Calculated properties

monoclinic PbHfF7 in Pm, #6 by DFT (PBE) => relative Pb(s) contribution to the VB-edge states 35 %
tetragonal Na2PbCl4 in P4/mmm, #123 by r2SCAN+rVV10 => relative Pb(s) contribution to the VB-edge states 30 %